Formula	Space group	Theory	Remark	Enthalpy of formation [eV/atom]
MnAlSi	Pnma	hybrid DFT (HSE06)	-	0.10
Nb6Mg3Ag	Amm2	r²SCAN-L	doubtful: it includes the strain energy of another functional's geometry	0.13
Cd2MgWO6	P2_1/c	DFT (r2SCAN)	-	-2.10
ordered Hf1.5Zr0.5C	C2/m	DFT (PBEsol)	-	-0.70